{"formula": "InAgAu₂", "sg": "Pmm2, No. 25", "xc": "WC", "V/N [A^3/atom]": 18}